[HSE06 ΔSCF on r²SCAN+rVV10 geometries] Ge(100)-p(2×2) (clean, buckled dimers), surface Ge atom (bonded to 3 Ge, and to Si of the adsorbate; 0.4 Å below the adsorbate-free surface's top heavy atom) beside reacted trisilylamine (split into H8NSi3 (on Ge) and H (on Ge)), adsorbate coverage of 0.78 per nm² (remark: its lab check passed, but had no case like this; a 3p hole stands in for the 3d one; other products may be lower): BE(Ge 3d5/2) relative to E_vac of the surface prior to adsorption (single-line experimental calibration) = 33.95 eV, Ge 3d5/2 CLS relative to the substrate component = 0.12 eV
[r²SCAN ΔSCF on r²SCAN+rVV10 geometries] clean Si0.5Ge0.5(100)-p(2×2) with buckled dimers, surface Ge atom (bonded to H and 3 Si; 0.4 Å below the adsorbate-free surface's top heavy atom) beside reacted H2S (split into SH (on Si) and H (on Ge)), adsorbate coverage of 0.82 per nm² (remark: its lab check passed, but had no case like this; one random arrangement of the alloy; a 3p hole stands in for the 3d one; other products may be lower): BE(Ge 3d5/2) relative to E_vac of the surface prior to adsorption (single-line experimental calibration) = 34.13 eV, Ge 3d5/2 CLS relative to the substrate component = 0.21 eV, Ge 3d5/2 BE shift from the substrate line (initial-state part only) = 0.01 eV, Ge 3d5/2 final-state shift vs. the substrate line = 0.20 eV